First-principles data

At the r2SCAN meta-GGA level, S in the core of the Σ13 (510)[001] STGB in FCC Cu (substituting for Cu, 3.07 solute atoms per nm²) shows a closest S-Cu approach of 2.28 Å, a S solute Bader net charge of -0.78 e and an expansion normal to the boundary relative to the clean boundary of 0.03 Å.